Formula, Symmetry, Functional, Result
tetragonal InPd5Si, P4/mmm, r2SCAN, crystallographic density D_x 10.23 g/cc; energy relative to competing phases -18 meV atom⁻¹; cohesion energy 4.55 eV per atom; density of states at the Fermi energy 0.27 per eV per atom
orthorhombic Pd4Sr3As4, Pmmm, r2SCAN+rVV10, calculated band-gap energy 0.0 eV